FeTa2O6 in P-1
functional: r2SCAN+U+rVV10
density: 7.67 g/cm³
lab value: FeTa2O6 (skogbolite, tetragonal, P42/mnm): density 7.8 g/cm³ (specific gravity of mineral)

Cs23Ti12O35 in P1, triclinic
functional: r2SCAN+U
density: 4.25 g/cm³
energy above competing phases: 27 meV/atom

NaAg3O2F2 in Pbam, orthorhombic, no spin
functional: r2SCAN
density: 6.48 g/cm³
cohesive energy: 3.21 eV/atom

A15 Cr, no spin
functional: r2SCAN
density: 7.54 g/cm³
cohesive energy: 3.13 eV/atom
states at Fermi level: 0.457 per eV per atom
lab value: Cr (Cr3Si type, Pm-3n): density 7.152 g/cm³; Cr (Im-3m): cohesive energy 397.48 kJ/mol (atomization enthalpy at 298 K, not 0 K)

Mg2NiTi5N8 in C2/m, monoclinic
functional: r2SCAN
density: 4.99 g/cm³
energy above competing phases: 39 meV/atom
cohesive energy: 5.85 eV/atom
states at Fermi level: 0.27 per eV per atom

Fe5CoSn2 in Amm2, orthorhombic
functional: r2SCAN
density: 8.48 g/cm³
energy above competing phases: 129 meV/atom
cohesive energy: 4.26 eV/atom
states at Fermi level: 0.40 per eV per atom

Ca4AuSb3 in Cc, monoclinic
functional: r2SCAN+rVV10
density: 5.26 g/cm³
energy above competing phases: 37 meV/atom
cohesive energy: 3.71 eV/atom

W6Ge in P4/mmm, tetragonal
functional: r2SCAN
density: 17.82 g/cm³
energy above competing phases: 189 meV/atom
cohesive energy: 7.19 eV/atom
states at Fermi level: 0.62 per eV per atom

perovskite MgGeO3 in Pnma, orthorhombic
functional: r2SCAN
density: 5.25 g/cm³
energy above competing phases: 100 meV/atom
cohesive energy: 5.07 eV/atom
lab value: MgGeO3 (ilmenite, R-3): density 4.97 g/cm³

BaAl2Sb2O7 in R32, rhombohedral
functional: r2SCAN
density: 4.39 g/cm³
energy above competing phases: 2 meV/atom
cohesive energy: 5.40 eV/atom

NiB3 in P-1, triclinic
functional: r2SCAN
density: 4.78 g/cm³
energy above competing phases: 96 meV/atom
cohesive energy: 5.83 eV/atom
states at Fermi level: 0.14 per eV per atom

Y2Cr2S5 in P21/c, monoclinic
functional: r2SCAN+rVV10
density: 4.09 g/cm³
energy above competing phases: 28 meV/atom
cohesive energy: 5.23 eV/atom